Simulation summary

r²SCAN+rVV10 gives the reaction O-H* + Si3H8 → O-SiH(SiH3)2* + H2 on amorphous Al2O3 with 7.2 OH per nm² (1.11 nm² cell) (remark: not checked against measurements; one patch of a glass that a learned potential made; other bonds change too; the slab has a lower form) a reaction energy (from the separated reactants to the adsorbed products) of -0.79 eV, a reaction energy (from the separated reactants to the separated products) of -0.66 eV and a desorption energy of the gaseous product of 0.13 eV.
r²SCAN+rVV10//rev-vdW-DF2 gives RhCl(PF3)2 on the (211) surface of rhodium (remark: the same calculation in rev-vdW-DF2 missed its lab check on binding energies; a bond is so stretched that an adsorbate may be little more than its pieces; some starts fell apart, so it may be short-lived; the slab's lower magnetic state isn't used) a harmonic free energy of adsorption at 10 Pa (200 °C) of -3.43 eV, a harmonic free energy of adsorption at 10 Pa (300 °C) of -3.15 eV and a harmonic free energy of adsorption at 10 Pa (400 °C) of -2.87 eV.
r²SCAN on HSE06 geometries gives interstitial Fe in 4H-SiC (P63mc) (4H polytype, charge +1, spin 3/2, about C3v symmetry, nucleus: Si with 4 C at 1.86 to 1.94 Å and 1 Fe at 2.48 Å, 2.48 Å from the atom with the most spin, mean of 3 alike) (remark: the isotropic part lacks core polarization) an isotropic ²⁹Si hyperfine coupling a of -5.23 MHz and an axial ²⁹Si hyperfine coupling b (A∥ = a + 2b) of 0.66 MHz.
PBE0-D3(BJ)/SMD//B3LYP-D4 with no outer waters and a literature proton hydration energy gives the aqueous speciation reaction [TaO(OH)3(H2O)2] + Cl⁻ + H⁺ = [TaCl(OH)4(H2O)] + H2O (remark: not checked against measurements, and ωB97M-V/SMD's mean absolute error on binding constants is 8.1 log units) a log10 of the equilibrium constant at 25 °C of 10.5.
optB88-vdW//rev-vdW-DF2 predicts that Al(CH3)ClF(ads) → AlClF(ads) + CH3(ads) on Al3Ta(110) with Al termination (remark: this method puts whole depositions too far uphill) has a reaction energy (each species adsorbed separately) of 0.73 eV.
DFT-r2SCAN gives sphalerite-type Al0.75Sc0.25N with Zr occupying 12.5% of the cation sublattice and compensating vacancies occupying 4.17% of it (stress-free, one quasi-random Al28Sc12Zr6N48 cell) (remark: not checked against measurements) a lattice constant a of 4.592 Å.
r²SCAN+rVV10 on rescaled r²SCAN geometries predicts that B bound to the Ru vacancy in cubic RuSi (Pm-3m) (remark: not checked against measurements) has a log10 of the vacancies per host atom needed to trap half of the B (100 °C) of -11.1, a log10 of the vacancies per host atom needed to trap half of the B (400 °C) of -6.7 and a log10 of the vacancies per host atom needed to trap half of the B (800 °C) of -4.7.
r²SCAN-D4//ωB97X-D3(BJ) predicts that the gas-phase silylation reaction TaF5 + SiHCl3 → Ta(SiCl3)F4 + HF (remark: not checked against measurements) has a reaction enthalpy at 298 K of 184.5 kJ/mol.
HSE06-D3(BJ)//r²SCAN+rVV10 gives the reaction O-[C8H11O2Si]* + HfCl4 → O-HfCl3* + [C8H11O2Si]Cl at a full inhibitor layer of trimethoxy(phenyl)silane (bound by SiPh(OMe)3 + H* → SiC8H11O2* + CH4O; 2.1 per nm²) on a-SiO2 slab with 4.1 surface OH per nm² (1.45 nm² cell) (remark: not checked against measurements; one patch of a glass that a learned potential made; the slab has a lower form) a transition-state energy (relative to the separated reactants) of 1.20 eV, an activation barrier (from the adsorbed state) of 2.60 eV, a reaction energy (from the separated reactants to the adsorbed products) of 0.12 eV and a reaction energy (from the separated reactants to the separated products) of 0.80 eV.
DFT-r2SCAN predicts that interstitial H next to interstitial O in β-Si3N4 (P63/m) (charge +1, atom: O with 1 H at 0.98 Å and 1 N at 1.49 Å, part of the defect) has a Bader charge of O (ground state) of -0.84 e.
ωB97M-V//ωB97X-D3(BJ) gives the gas-phase dissociation ZnCl2(thf)⁺ → ZnCl2⁺ + THF (thf: tetrahydrofuran) (remark: not checked against measurements) a dissociation energy at 0 K of 2.72 eV.
HSE06 (relaxed in HSE06) gives the +2 charge state of the peroxide created when holes self-trap in amorphous 2:1:1 In-Ga-Zn oxide (remark: a learned potential made the glass; not checked against measurements, and a related check on crystals missed) a standard deviation over sites at the top of the valence band of the effective correlation energy U of 0.28 eV.
transition-state theory on rev-vdW-DF2//r²SCAN+rVV10 gives the reaction Hf(NMe2)4 → Hf(NMe2)3* + NMe2* (Hf(NMe2)4 = tetrakis(dimethylamido)hafnium) at a full inhibitor layer of CF3COOH (bound by CF3COOH → C2O2F3* + ½ H2; 6.3 per nm²) on bare Ru(0001) (1.57 nm² cell, gas at 10 Pa) (remark: not checked against measurements; from a constrained structure, not a true saddle; its electronic state is in doubt; the adsorbed precursor is ionized, so this holds only at about one per cell; the final products' energy is unknown; the inhibitors move aside, over an unknown barrier; with estimated vibrations) a log10 of the net rate per site in s⁻¹, ignoring competing reactions (150 °C) of -75.7, a log10 of the net rate per site in s⁻¹, ignoring competing reactions (250 °C) of -62.5 and a log10 of the net rate per site in s⁻¹, ignoring competing reactions (350 °C) of -53.5.
harmonic transition-state theory on rev-vdW-DF2 gives the surface reaction COH_ads → OH_ads + C_ads over Co(0001) (remark: this method missed its lab check on barriers) a log10 of the forward rate constant in s⁻¹ (200 °C) of -3.4, a log10 of the forward rate constant in s⁻¹ (300 °C) of -0.7, a log10 of the forward rate constant in s⁻¹ (400 °C) of 1.3 and a log10 of the backward rate constant in s⁻¹ (300 °C, per site at unit coverages) of -0.1.
r²SCAN+rVV10 predicts that the reaction PhCOOH → C7H5O2* + H* (by O-H scission, with the H going to the surface's N; PhCOOH = benzoic acid) on bare TiN(100) (1.16 nm² cell) (remark: a structure isn't fully relaxed) has a H-N distance at the transition state (a bond that the reaction forms) of 1.39 Å, a O-H distance at the transition state (a bond that the reaction breaks) of 1.17 Å, a lower bound on the transition state's imaginary frequency of 1141 cm-1 and a zero-point correction to the transition-state energy (relative to the separated reactants) of -0.15 eV.
DFT-r2SCAN gives an O atom (bonded to 3 In and 1 Zn at 1.95 to 2.64 Å) in non-crystalline In–Ga–Zn oxide with [In]:[Ga]:[Zn] = 2:1:2 (defect-free, quenched sample 4) (remark: such values missed their lab check; a learned potential made the glass) a quadrupole coupling C_Q of ¹⁷O of 2.72 MHz and a field-gradient asymmetry η of 0.40.
transition-state theory on rev-vdW-DF2//r²SCAN+rVV10 (no better than guessing on published processes) gives the initial uptake of bis(2,4-dimethylpentadienyl)ruthenium with no inhibitor on clean Ru(0001) vs. amorphous TiO2 with 4.1 OH/nm² (precursor at 10 Pa) (remark: this method missed its lab check on sticking probabilities; first steps on ideal surfaces, not a film's selectivity; one patch of a glass that a learned potential made; the limits are for a further step that takes 1 s or no time; this approach missed its lab check on selectivity; uptake on Ru(0001) may be too high) a lower limit of log10 of the uptake rate on Ru(0001) over that on TiO2 (150 °C) of 2.1 and a upper limit of log10 of the uptake rate on Ru(0001) over that on TiO2 (150 °C) of 5.2.
RPBE ΔSCF on r²SCAN+rVV10 geometries predicts that a C atom (bonded to 2 H and 2 C; 1.7 Å above the adsorbate-free surface's top heavy atom) of intact adsorbed 3-hexyne on 0.5 ML O(3-fold hollow)/Mo(110)-(2×1) (coverage 0.89 per nm²) (remark: not checked against measurements; a bond of the surface opens) has a core-level C 1s binding-energy shift (relative to C bonded to 2 H and 2 C in gaseous hexyne, after adding the adsorbate-free surface's work function) of -1.75 eV.
LAK on r²SCAN geometries gives a Ga atom (bonded to 4 O; 3.95 Å from the defect) at an O vacancy (charge +2; the missing O was bonded to 2 In, 1 Ga and 1 Zn; nearest metals Ga at 2.1 Å, In at 2.2 Å, In at 2.7 Å, Zn at 2.9 Å and Ga at 3.1 Å) in amorphous InGaZnO4 of low density (4.75 g/cm³) (remark: such values missed their lab check; a learned potential made the glass; includes a lasting rearrangement of the glass) a quadrupole coupling C_Q of ⁷¹Ga of -18.2 MHz.
ωB97M-V without VV10//ωB97X-D3(BJ) gives gaseous BF2(OH) (name: difluoro(hydroxy)borane) (remark: not checked against measurements) a mean static electronic polarizability of 2.99 Å³.
unimolecular rate theory on ωB97M-V//PBE0-D3(BJ) predicts that gaseous AlH2(dmap) (10 Pa in 100 Pa of N2, dmap: 1-dimethylamino-2-propoxide) (remark: this method missed its lab check on main-group rates) has a log10 of the total one-step unimolecular decomposition rate in s⁻¹ (100 °C) of -19.4, a log10 of the total one-step unimolecular decomposition rate in s⁻¹ (200 °C) of -12.5, a log10 of the total one-step unimolecular decomposition rate in s⁻¹ (300 °C) of -8.0, a log10 of the total one-step unimolecular decomposition rate in s⁻¹ (400 °C) of -4.7 and a temperature at which the total one-step unimolecular decomposition rate reaches 0.01 s⁻¹ of 500 °C.
r²SCAN+rVV10 gives antipolar orthorhombic (Pbca) HfO2 with Sc on 12.5% of the cation sites and Nb on 12.5% of the cation sites (stress-free, one quasi-random Hf24Sc4Nb4O64 cell) a volume per cation site of 32.47 Å³.
PBEsol on HSE06 geometries gives the mean line of the regular As atoms inside the In0.5Al0.5As in a stack of epitaxial In0.5Al0.5As on In0.5Ga0.5As(001) with no misfit strain relaxation (remark: one small model of the interface; the alloy is an ordered stand-in) a standard deviation over atoms of the initial-state As 3d shift of 0.00 eV.
DFT-HSE06 gives Re on Zr's site in free-standing monolayer ZrNCl (β) (remark: depends on the cell's size; such values missed their lab check) a transition level above valence band (+1/0) of 2.31 eV, a transition level below conduction band (+1/0) of 0.58 eV, a transition level relative to the vacuum level (+1/0) of -5.12 eV, a transition level above valence band (0/-1) of 2.93 eV, a transition level below conduction band (0/-1) of -0.04 eV and a transition level relative to the vacuum level (0/-1) of -4.50 eV.
harmonic transition-state theory on r²SCAN+rVV10//rev-vdW-DF2 gives the reaction Ni(acac)2* → Ni(CH3C(O)CC(CH3)O)(acac)* + H* on Al/Ni-terminated NiAl(110) precovered with 7.3 CH3 per nm² (1.64 nm² cell, acac: acetylacetonate) (remark: the same calculation in rev-vdW-DF2 missed its lab check on clean surfaces' barriers; may be too fast, as any rise to the separated fragments isn't counted) a log10 of the forward rate constant in s⁻¹ (200 °C) of -9.6, a log10 of the forward rate constant in s⁻¹ (300 °C) of -6.0, a log10 of the forward rate constant in s⁻¹ (400 °C) of -3.4 and a log10 of the reaction probability per collision from the gas (300 °C, if the layer doesn't block it) of -15.2.
DFT-HSE06 gives As(i) in rutile GeO2 (P42/mnm) (remark: a lower state may be missing; this method missed its lab check) a lowest stable charge of 0.00 e.
r²SCAN+rVV10 predicts that the reaction Si-O + HF → Si-F + H-O of one molecule with one Si-O bond in Hf2Si2O5N2 in the amorphous state (at one 1.6 Å bond picked for a low transition state, with the attacked Si bonded to 3 O and 1 N, and the leaving O to 1 Si and 1 Hf at an angle of 137° to the bond) (remark: this method missed its lab check on reaction energies; a learned potential made the glass; other bonds change too; the search is unsure in glasses with a metal; the attacked bond doesn't fully break) has a reaction energy (from the free gas and the empty glass, negative if favourable) of -0.89 eV.
PBEsol on rescaled r²SCAN geometries (VASP) predicts that Re substituting for Al at the (111) coherent twin boundary in cubic Al (Fm-3m) (remark: not checked against measurements; the reference site may not be converged) has a segregation energy (on the site nearest the fault plane, negative if bound) of -0.024 eV.
DFT-r2SCAN gives a Zn atom (bonded to 4 O; 3.38 Å from the defect) at an O vacancy holding one H (charge -1; as H on metal; the missing O was bonded to 1 In, 1 Ga and 2 Zn; nearest metals Zn at 2.0 Å, Ga at 2.0 Å, In at 2.1 Å, Zn at 2.3 Å and Zn at 3.4 Å) in amorphous In-Ga-Zn oxide (In:Ga:Zn = 1:1:2) (remark: such values missed their lab check; a learned potential made the glass; it may ionize in a larger cell; metals trap two of the electrons, and in HSE06 such forms are almost never as stable as charge +1) a quadrupole coupling C_Q of ⁶⁷Zn of 25.0 MHz and a field-gradient asymmetry η of 0.40.
harmonic transition-state theory on optB88-vdW//rev-vdW-DF2 predicts that the reaction Si2* → 2 Si* on Si-terminated C54-TiSi2(111) (remark: the same calculation in rev-vdW-DF2 missed its lab check on barriers; the saddle has no imaginary mode on a rigid slab; the surface itself rearranges) has a log10 of the forward rate constant in s⁻¹ (200 °C) of 6.7, a log10 of the forward rate constant in s⁻¹ (300 °C) of 7.7 and a log10 of the forward rate constant in s⁻¹ (400 °C) of 8.5.
r²SCAN+rVV10 gives the reaction Hthd → C11H19O2* + H* (by C-H scission; Hthd = 2,2,6,6-tetramethyl-3,5-heptanedione (enol)) on bare Cu(111) (1.48 nm² cell) (remark: this method missed its lab check on barriers) an activation barrier (from the adsorbed state) of 1.37 eV and a transition-state energy (relative to the separated reactants) of 0.36 eV.
HSE06 on r²SCAN+rVV10 geometries gives wurtzite AlN with Hf on 8.33% of the cation sites and C on 8.33% of the anion sites (stress-free, one quasi-random Al44Hf4C4N44 cell, uniform polarization reversal through the layered hexagonal structure) (remark: not checked against measurements) a switching barrier of 190.5 meV per formula unit.